Relaxed structures from a DFT study of Ta on Hf's site in HfZrO4 (P21)

They can include metastable forms and reference structures, such as a clean host or a free molecule. Learned potentials proposed many of the starting structures, and made any amorphous part.

A periodic cell (Hf15O64TaZr16, charge -4, net moment 1 μB), relaxed in HSE06 with forces of up to 0.17 eV/Å left:
96
Lattice="-0.0046 0 10.5321 10.0993 0 5.2652 -0.0023 10.1551 5.266" pbc="T T T"
O 2.272 1.042 1.764
Zr 1.161 2.618 2.395
O 2.873 3.268 3.311
O 0.214 1.318 3.825
O 5.237 1.288 3.819
O 0.185 6.375 3.873
O 0.172 3.866 4.081
O 2.856 0.654 4.475
O 7.877 0.728 4.558
O 2.953 5.627 4.62
Hf 3.869 2.509 5.03
Hf 1.185 0.021 5.407
Hf 6.165 0.029 5.417
Hf 1.196 5.119 5.484
O 1.912 7.706 5.727
O 2.163 3.177 5.937
O 7.23 3.278 5.973
O 4.908 1.359 6.393
O 9.829 1.359 6.538
O 4.86 6.363 6.529
O 4.873 3.846 6.7
O 2.153 0.622 7.203
O 7.196 0.706 7.201
O 7.219 5.799 7.205
O 2.126 5.637 7.277
Zr 6.188 2.51 7.716
Zr 1.226 7.625 7.686
Zr 1.227 2.526 7.76
Zr 6.266 7.63 7.771
Zr 3.667 9.969 7.881
Zr 8.973 0.063 7.996
Zr 3.888 5.114 8.106
Zr 8.908 5.102 8.091
O 2.913 3.309 8.585
O 7.918 3.268 8.592
O 3.018 8.08 8.559
O 7.99 8.329 8.617
O 5.155 1.243 9.13
O 5.293 6.348 9.176
O 0.177 6.393 9.157
O 0.188 3.855 9.345
O 0.197 8.945 9.284
O 5.268 8.876 9.321
O 5.247 3.808 9.35
O 7.916 0.762 9.791
O 2.584 1.052 9.758
O 7.926 5.824 9.845
O 2.914 5.792 9.895
Hf 3.828 2.588 10.395
Hf 8.941 2.56 10.354
Hf 3.917 7.635 10.404
Hf 9.005 7.686 10.368
Hf 6.237 0.013 10.689
Hf 6.254 5.084 10.731
Hf 1.16 5.154 10.698
O 7.261 3.289 11.231
O 2.189 3.435 11.222
O 2.151 8.309 11.167
O 7.256 8.346 11.231
O 4.891 1.279 11.672
O 9.933 1.282 11.664
O 9.838 6.34 11.788
O 4.87 6.363 11.77
O 4.851 8.935 11.947
O 9.945 8.923 11.861
O 4.878 3.824 11.977
O 9.934 3.809 11.974
O 7.253 0.744 12.428
O 2.108 5.774 12.497
O 7.207 5.798 12.483
Zr 6.201 2.518 13.02
Zr 1.151 7.636 12.981
Zr 6.223 7.671 12.986
Zr 8.944 0.03 13.314
Zr 3.843 5.111 13.359
Zr 8.919 5.092 13.353
O 2.999 8.01 13.724
Zr 3.672 10.031 13.663
O 7.953 8.345 13.844
O 7.87 3.314 13.882
O 10.073 1.423 14.208
O 5.257 6.36 14.417
O 0.298 8.947 14.535
O 5.224 3.822 14.598
O 5.306 8.867 14.571
O 7.911 5.835 15.12
Hf 8.927 2.512 15.616
Hf 3.852 7.617 15.643
Hf 8.935 7.665 15.594
Hf 6.207 5.081 15.978
Ta 1.647 9.789 16.183
O 7.285 8.369 16.519
O 9.879 6.413 17.038
O 9.897 3.894 17.193
O 4.985 8.854 17.216
O 9.913 8.925 17.163

A periodic cell (Hf15O64TaZr16, charge -5, net moment 2 μB), relaxed in HSE06 with forces of up to 0.22 eV/Å left:
96
Lattice="-0.0046 0 10.5321 10.0993 0 5.2652 -0.0023 10.1551 5.266" pbc="T T T"
O 2.198 0.961 1.765
Zr 1.161 2.611 2.383
O 2.876 3.255 3.276
O 0.208 1.33 3.836
O 5.209 1.27 3.769
O 0.185 6.382 3.9
O 0.175 3.879 4.069
O 2.841 0.672 4.448
O 7.868 0.751 4.548
O 2.993 5.566 4.662
Hf 3.838 2.51 5.015
Hf 1.186 0.047 5.434
Hf 6.174 0.034 5.408
Hf 1.194 5.155 5.485
O 1.869 7.616 5.694
O 2.15 3.243 5.907
O 7.244 3.283 5.971
O 4.961 1.395 6.321
O 9.77 1.386 6.56
O 4.864 6.362 6.557
O 4.881 3.852 6.721
O 2.204 0.807 7.111
O 7.188 0.684 7.206
O 7.234 5.818 7.205
O 2.118 5.641 7.304
Zr 6.174 2.485 7.726
Zr 1.224 2.555 7.719
Zr 1.227 7.617 7.684
Zr 6.27 7.639 7.765
Zr 3.668 9.972 7.877
Zr 8.97 0.069 8.006
Zr 3.894 5.114 8.114
Zr 8.925 5.12 8.089
O 2.898 3.318 8.586
O 7.909 3.285 8.588
O 3.007 8.1 8.574
O 7.976 8.34 8.626
O 5.145 1.255 9.109
O 0.194 6.408 9.172
O 5.298 6.352 9.181
O 0.171 3.872 9.341
O 5.266 8.875 9.324
O 0.21 8.955 9.296
O 5.237 3.817 9.354
O 7.905 0.777 9.783
O 2.612 0.976 9.762
O 2.919 5.803 9.911
O 7.925 5.827 9.851
Hf 8.933 2.582 10.34
Hf 3.828 2.56 10.354
Hf 3.927 7.642 10.412
Hf 8.991 7.687 10.386
Hf 6.217 0.027 10.667
Hf 1.163 5.149 10.707
Hf 6.248 5.085 10.736
O 7.244 3.288 11.224
O 2.163 3.378 11.187
O 2.205 8.367 11.203
O 7.255 8.353 11.245
O 4.863 1.275 11.661
O 9.907 1.304 11.661
O 4.885 6.372 11.776
O 9.817 6.357 11.822
O 4.859 8.943 11.945
O 9.963 8.932 11.888
O 4.863 3.835 11.976
O 9.918 3.837 11.954
O 7.242 0.751 12.422
O 2.101 5.713 12.495
O 7.203 5.8 12.49
Zr 6.184 2.524 13.016
Zr 1.216 7.657 13.036
Zr 6.215 7.679 13.011
Zr 8.942 0.04 13.31
Zr 3.848 5.15 13.374
Zr 8.914 5.109 13.37
Zr 3.546 9.858 13.62
O 3.175 7.727 13.69
O 7.859 3.322 13.872
O 7.959 8.339 13.853
O 10.086 1.431 14.198
O 5.328 6.335 14.461
O 5.22 3.805 14.606
O 5.297 8.865 14.585
O 0.239 8.952 14.589
O 7.94 5.829 15.141
Hf 8.927 2.524 15.607
Hf 8.957 7.677 15.617
Hf 3.845 7.582 15.652
Hf 6.219 5.069 15.99
Ta 1.656 9.731 16.132
O 7.297 8.384 16.518
O 9.902 6.439 17.047
O 9.9 3.909 17.193
O 4.998 8.867 17.219
O 9.928 8.955 17.174

A periodic cell (Hf15O64TaZr16, charge -5), relaxed in HSE06:
96
Lattice="-0.0046 0 10.5321 10.0993 0 5.2652 -0.0023 10.1551 5.266" pbc="T T T"
O 2.189 0.944 1.694
Zr 1.164 2.589 2.366
O 2.874 3.248 3.267
O 0.207 1.323 3.828
O 5.204 1.272 3.765
O 0.182 6.371 3.896
O 0.17 3.874 4.078
O 2.832 0.67 4.427
O 7.856 0.758 4.545
O 3.005 5.546 4.661
Hf 3.843 2.516 5.001
Hf 1.183 0.041 5.438
Hf 6.162 0.035 5.403
Hf 1.199 5.136 5.482
O 1.862 7.583 5.627
O 2.157 3.224 5.918
O 7.249 3.286 5.975
O 4.961 1.404 6.316
O 9.748 1.394 6.566
O 4.865 6.364 6.554
O 4.886 3.856 6.728
O 2.219 0.778 7.121
O 7.183 0.682 7.208
O 7.23 5.819 7.211
O 2.129 5.661 7.292
Zr 1.226 7.629 7.644
Zr 1.233 2.54 7.735
Zr 6.176 2.483 7.726
Zr 6.256 7.641 7.769
Zr 3.643 9.986 7.851
Zr 8.968 0.061 8.002
Zr 3.893 5.121 8.118
Zr 8.928 5.115 8.081
O 2.897 3.337 8.586
O 7.908 3.281 8.587
O 2.972 8.128 8.583
O 7.936 8.342 8.633
O -0.001 1.403 8.946
O 5.146 1.249 9.114
O 0.203 6.413 9.168
O 5.29 6.361 9.181
O 5.242 8.883 9.323
O 0.212 8.955 9.302
O 5.24 3.823 9.358
O 0.175 3.868 9.352
O 2.641 1.023 9.749
O 7.907 0.775 9.789
O 7.921 5.815 9.847
O 2.912 5.819 9.919
Hf 8.935 2.578 10.34
Hf 3.834 2.582 10.367
Hf 3.917 7.656 10.421
Hf 8.951 7.66 10.405
Hf 6.22 0.032 10.67
Hf 6.249 5.085 10.74
Hf 1.157 5.166 10.722
O 7.25 3.287 11.229
O 2.175 3.402 11.198
O 7.239 8.352 11.248
O 2.203 8.38 11.262
O 4.865 1.285 11.665
O 9.916 1.301 11.662
O 9.825 6.345 11.818
O 4.894 6.373 11.765
O 4.861 8.949 11.935
O 9.962 8.926 11.886
O 4.868 3.844 11.984
O 9.933 3.829 11.969
O 7.24 0.757 12.424
O 2.083 5.732 12.517
O 7.215 5.808 12.489
Zr 6.184 2.532 13.022
Zr 6.205 7.681 13.013
Zr 1.242 7.686 13.129
Zr 8.919 0.032 13.316
Zr 8.924 5.109 13.376
Zr 3.843 5.167 13.366
O 3.257 7.684 13.637
Zr 3.573 9.874 13.634
O 7.863 3.325 13.874
O 7.957 8.336 13.855
O 5.341 6.332 14.469
O 5.223 3.809 14.609
O 0.144 8.926 14.626
O 5.309 8.866 14.592
O 7.952 5.827 15.15
Hf 8.926 2.525 15.609
Hf 3.863 7.566 15.646
Hf 8.963 7.675 15.625
Hf 6.227 5.067 15.998
Ta 1.675 9.691 15.953
O 7.301 8.393 16.524
O 9.901 6.448 17.064
O 9.905 3.904 17.197
O 4.981 8.872 17.219
O 9.951 8.955 17.21

A periodic cell (Hf15O64TaZr16, charge -4, net moment 1 μB), relaxed in DD-RSH-CAM with forces of up to 0.26 eV/Å left:
96
Lattice="-0.0046 0 10.5321 10.0993 0 5.2652 -0.0023 10.1551 5.266" pbc="T T T"
Zr 1.168 2.607 2.4
O 2.854 3.288 3.323
O 0.201 1.311 3.797
O 5.218 1.276 3.791
O 0.17 6.364 3.855
O 0.152 3.857 4.103
O 2.84 0.67 4.462
O 7.861 0.744 4.542
O 2.932 5.649 4.599
Hf 3.865 2.492 5.023
Hf 1.19 0.003 5.406
Hf 6.176 0.011 5.415
Hf 1.204 5.095 5.488
O 1.918 7.734 5.744
O 2.184 3.194 5.952
O 7.254 3.297 5.987
O 4.944 1.366 6.362
O 9.872 1.34 6.508
O 4.877 6.361 6.511
O 4.898 3.845 6.731
O 2.171 0.643 7.189
O 7.224 0.73 7.186
O 7.238 5.822 7.195
O 2.152 5.661 7.261
Zr 6.196 2.5 7.719
Zr 1.23 7.619 7.691
Zr 1.239 2.505 7.765
Zr 6.265 7.617 7.777
Zr 3.669 9.963 7.885
Zr 8.975 0.051 7.987
Zr 3.888 5.101 8.105
Zr 8.899 5.09 8.091
O 2.895 3.329 8.601
O 7.9 3.288 8.603
O 3.001 8.104 8.577
O 7.964 8.35 8.629
O 5.139 1.234 9.105
O 0.159 6.383 9.14
O 5.278 6.337 9.158
O 0.175 8.937 9.3
O 5.254 8.865 9.341
O 5.228 3.8 9.378
O 0.166 3.852 9.371
O 2.568 1.061 9.735
O 7.9 0.777 9.774
O 7.908 5.841 9.831
O 2.897 5.809 9.88
Hf 8.934 2.544 10.356
Hf 3.819 2.571 10.403
Hf 3.909 7.624 10.407
Hf 8.999 7.672 10.367
Hf 1.162 5.143 10.698
Hf 6.258 5.075 10.733
O 7.283 3.31 11.247
O 2.207 3.452 11.239
O 2.161 8.325 11.182
O 7.266 8.36 11.245
O 4.923 1.282 11.647
O 9.952 1.273 11.641
O 9.858 6.32 11.771
O 4.884 6.358 11.756
O 9.935 8.898 11.876
O 4.895 3.818 12.002
O 9.956 3.794 12.002
O 4.864 8.931 11.966
O 2.321 1.08 12.275
O 7.274 0.765 12.413
O 2.13 5.799 12.483
O 7.224 5.819 12.475
Zr 6.205 2.506 13.022
Zr 1.145 7.624 12.988
Zr 6.224 7.664 12.992
Zr 8.937 0.014 13.306
Zr 8.917 5.08 13.348
Zr 3.84 5.098 13.355
O 2.97 8.04 13.74
Zr 3.663 10.024 13.672
O 7.851 3.331 13.893
O 7.934 8.37 13.858
O 10.046 1.427 14.175
O 5.237 6.349 14.396
O 0.269 8.934 14.539
O 5.206 3.816 14.624
O 5.293 8.855 14.585
O 7.892 5.853 15.104
Hf 8.923 2.498 15.613
Hf 3.843 7.604 15.638
Hf 8.925 7.65 15.595
Hf 6.214 5.071 15.98
Hf 6.241 10.153 15.952
Ta 1.628 9.803 16.198
O 7.296 8.385 16.532
O 9.896 6.406 17.019
O 9.917 3.885 17.226
O 4.993 8.851 17.238
O 9.923 8.916 17.178

A periodic cell (Hf15O64TaZr16, charge -5), relaxed in DD-RSH-CAM:
96
Lattice="-0.0046 0 10.5321 10.0993 0 5.2652 -0.0023 10.1551 5.266" pbc="T T T"
O 2.2 0.939 1.69
Zr 1.168 2.567 2.365
O 2.857 3.258 3.272
O 5.18 1.261 3.734
O 0.192 1.319 3.813
O 0.169 6.364 3.881
O 0.151 3.871 4.099
O 2.814 0.684 4.422
O 7.837 0.779 4.529
O 2.995 5.554 4.644
Hf 3.831 2.497 4.994
Hf 1.184 0.029 5.442
Hf 6.171 0.02 5.403
Hf 1.203 5.125 5.481
O 1.856 7.585 5.618
O 2.174 3.241 5.931
O 7.268 3.303 5.988
O 4.988 1.412 6.288
O 4.881 6.362 6.538
O 9.746 1.393 6.561
O 4.912 3.858 6.756
O 2.232 0.792 7.114
O 7.193 0.694 7.198
O 7.25 5.841 7.198
O 2.156 5.686 7.276
Zr 1.234 7.62 7.634
Zr 1.239 2.526 7.736
Zr 6.185 2.472 7.729
Zr 6.261 7.631 7.774
Zr 3.651 9.984 7.858
Zr 8.966 0.053 7.996
Zr 3.898 5.106 8.114
Zr 8.926 5.107 8.079
O 7.893 3.301 8.597
O 2.88 3.35 8.598
O 2.947 8.163 8.606
O 7.92 8.367 8.647
O 5.134 1.245 9.094
O 0.191 6.407 9.148
O 5.274 6.353 9.163
O 5.231 8.871 9.341
O 0.187 8.953 9.324
O 5.224 3.818 9.38
O 0.156 3.867 9.373
O 2.636 1.02 9.742
O 7.889 0.794 9.772
O 7.903 5.839 9.832
O 2.901 5.833 9.904
Hf 8.929 2.566 10.342
Hf 3.829 2.566 10.365
Hf 3.909 7.645 10.426
Hf 8.946 7.649 10.411
Hf 6.225 0.019 10.669
Hf 6.254 5.079 10.74
Hf 1.162 5.157 10.721
O 7.267 3.31 11.242
O 2.189 3.404 11.208
O 2.217 8.398 11.28
O 7.252 8.369 11.262
O 4.884 1.287 11.643
O 9.929 1.298 11.649
O 9.839 6.329 11.802
O 4.905 6.369 11.756
O 4.875 8.942 11.95
O 9.966 8.911 11.906
O 4.887 3.841 12.004
O 9.953 3.821 11.993
O 7.257 0.779 12.411
O 2.104 5.752 12.503
O 7.231 5.828 12.479
Zr 6.187 2.523 13.025
Zr 6.207 7.673 13.02
Zr 1.242 7.682 13.136
Zr 8.913 0.023 13.311
Zr 8.922 5.101 13.37
Zr 3.84 5.154 13.36
O 3.251 7.693 13.644
Zr 3.573 9.867 13.634
O 7.845 3.343 13.883
O 7.939 8.354 13.866
O 10.076 1.408 14.189
O 5.33 6.315 14.451
O 5.209 3.794 14.629
O 0.126 8.916 14.639
O 5.303 8.854 14.604
O 7.938 5.843 15.135
Hf 8.919 2.515 15.608
Hf 3.858 7.554 15.639
Hf 8.956 7.661 15.625
Ta 1.67 9.688 15.943
Hf 6.23 5.058 15.994
O 7.318 8.413 16.537
O 9.915 6.442 17.045
O 9.932 3.903 17.225
O 4.998 8.872 17.244
O 9.966 8.953 17.235

A periodic cell (Hf15O64TaZr16, charge -5, net moment 2 μB), relaxed in DD-RSH-CAM:
96
Lattice="-0.0046 0 10.5321 10.0993 0 5.2652 -0.0023 10.1551 5.266" pbc="T T T"
O 2.236 0.99 1.754
Zr 1.167 2.599 2.388
O 2.859 3.27 3.29
O 5.193 1.262 3.745
O 0.191 1.322 3.811
O 0.173 6.373 3.885
O 0.154 3.87 4.095
O 2.822 0.688 4.436
O 7.85 0.769 4.534
O 2.974 5.582 4.643
Hf 3.832 2.49 5.013
Hf 1.187 0.028 5.433
Hf 6.182 0.018 5.408
Hf 1.197 5.134 5.49
O 1.875 7.637 5.7
O 2.17 3.257 5.923
O 7.264 3.302 5.985
O 4.989 1.402 6.297
O 9.795 1.374 6.54
O 4.882 6.355 6.536
O 4.904 3.85 6.75
O 2.221 0.821 7.096
O 7.209 0.708 7.192
O 7.255 5.839 7.192
O 2.143 5.662 7.288
Zr 1.232 2.535 7.721
Zr 6.181 2.476 7.731
Zr 1.232 7.61 7.681
Zr 6.27 7.626 7.768
Zr 3.67 9.967 7.882
Zr 8.968 0.057 8
Zr 3.894 5.1 8.113
Zr 8.922 5.107 8.093
O 2.878 3.335 8.599
O 7.892 3.305 8.602
O 2.99 8.125 8.591
O 7.95 8.361 8.639
O 5.132 1.25 9.087
O 5.281 6.345 9.162
O 0.177 6.399 9.151
O 0.19 8.949 9.312
O 5.251 8.866 9.344
O 5.217 3.812 9.379
O 0.151 3.867 9.367
O 2.596 0.985 9.745
O 7.889 0.794 9.768
O 7.906 5.847 9.837
O 2.903 5.821 9.894
Hf 8.927 2.566 10.345
Hf 3.82 2.542 10.354
Hf 3.919 7.63 10.414
Hf 8.987 7.674 10.386
Hf 6.223 0.011 10.663
Hf 1.167 5.141 10.706
Hf 6.25 5.076 10.738
O 7.265 3.31 11.238
O 2.18 3.392 11.202
O 2.217 8.385 11.217
O 7.269 8.369 11.258
O 4.891 1.276 11.638
O 9.927 1.294 11.641
O 9.834 6.34 11.802
O 4.895 6.365 11.764
O 9.96 8.916 11.903
O 4.883 3.827 12.003
O 9.937 3.822 11.982
O 4.875 8.937 11.964
O 7.261 0.771 12.408
O 2.125 5.74 12.477
O 7.222 5.823 12.479
Zr 6.192 2.513 13.019
Zr 1.212 7.649 13.036
Zr 6.217 7.668 13.014
Zr 8.935 0.025 13.306
Zr 3.843 5.131 13.371
Zr 8.914 5.097 13.364
Zr 3.546 9.86 13.624
O 3.154 7.756 13.7
O 7.839 3.344 13.884
O 7.937 8.364 13.864
O 10.061 1.435 14.174
O 5.31 6.319 14.436
O 5.203 3.793 14.63
O 0.219 8.944 14.603
O 5.287 8.853 14.599
O 7.922 5.847 15.124
Hf 8.919 2.513 15.608
Hf 3.841 7.568 15.644
Hf 8.949 7.663 15.613
Hf 6.223 5.058 15.986
Ta 1.656 9.738 16.149
O 7.309 8.4 16.529
O 9.916 6.433 17.026
O 9.922 3.905 17.222
O 5.007 8.865 17.241
O 9.933 8.947 17.189

A periodic cell (Hf15O64TaZr16, charge -5), relaxed in DD-RSH-CAM with forces of up to 0.25 eV/Å left:
96
Lattice="-0.0046 0 10.5321 10.0993 0 5.2652 -0.0023 10.1551 5.266" pbc="T T T"
O 2.244 0.98 1.702
Zr 1.172 2.581 2.369
O 2.859 3.264 3.279
O 5.185 1.265 3.736
O 0.193 1.317 3.803
O 0.172 6.366 3.893
O 0.155 3.867 4.1
O 2.82 0.68 4.424
O 7.843 0.771 4.531
O 2.983 5.572 4.644
Hf 3.835 2.493 4.997
Hf 1.185 0.024 5.434
Hf 6.176 0.016 5.402
Hf 1.202 5.123 5.489
O 1.871 7.62 5.653
O 2.176 3.239 5.929
O 7.269 3.304 5.986
O 4.998 1.414 6.288
O 9.791 1.375 6.534
O 4.877 6.36 6.537
O 4.914 3.859 6.761
O 2.236 0.792 7.105
O 7.209 0.704 7.192
O 7.248 5.837 7.201
O 2.149 5.677 7.281
Zr 1.246 2.522 7.734
Zr 6.183 2.477 7.73
Zr 1.23 7.62 7.652
Zr 6.256 7.63 7.771
Zr 3.657 9.98 7.863
Zr 8.97 0.054 7.991
Zr 3.895 5.11 8.118
Zr 8.921 5.104 8.089
O 2.884 3.347 8.597
O 7.895 3.296 8.599
O 2.966 8.143 8.591
O 7.92 8.356 8.642
O 5.132 1.247 9.089
O 0.187 6.409 9.154
O 5.278 6.354 9.17
O 0.195 8.95 9.308
O 5.235 8.874 9.338
O 5.218 3.817 9.385
O 0.153 3.87 9.377
O 2.613 1.025 9.738
O 7.894 0.789 9.773
O 7.905 5.829 9.837
O 2.899 5.83 9.902
Hf 8.93 2.564 10.345
Hf 3.822 2.559 10.368
Hf 3.91 7.643 10.423
Hf 8.955 7.654 10.4
Hf 6.227 0.017 10.664
Hf 6.25 5.078 10.742
Hf 1.163 5.159 10.721
O 7.27 3.308 11.24
O 2.187 3.414 11.208
O 2.208 8.389 11.258
O 7.25 8.363 11.26
O 4.9 1.288 11.637
O 9.935 1.291 11.64
O 9.837 6.331 11.807
O 4.897 6.367 11.762
O 4.875 8.939 11.949
O 9.949 8.906 11.898
O 4.888 3.837 12.009
O 9.954 3.816 11.993
O 7.26 0.771 12.41
O 2.11 5.748 12.5
O 7.228 5.824 12.482
Zr 6.191 2.519 13.022
Zr 6.208 7.672 13.015
Zr 1.227 7.667 13.108
Zr 8.917 0.019 13.31
Zr 3.841 5.145 13.365
Zr 8.923 5.098 13.371
Zr 3.558 9.868 13.642
O 3.222 7.715 13.653
O 7.846 3.339 13.884
O 7.936 8.36 13.866
O 10.066 1.419 14.175
O 5.32 6.318 14.448
O 5.206 3.796 14.634
O 0.136 8.919 14.622
O 5.294 8.858 14.6
O 7.933 5.845 15.134
Hf 8.921 2.514 15.609
Hf 3.853 7.558 15.636
Hf 8.954 7.664 15.622
Hf 6.229 5.058 15.995
Ta 1.646 9.722 16.02
O 7.306 8.401 16.532
O 9.914 6.442 17.05
O 9.924 3.9 17.227
O 4.99 8.872 17.237
O 9.948 8.948 17.21
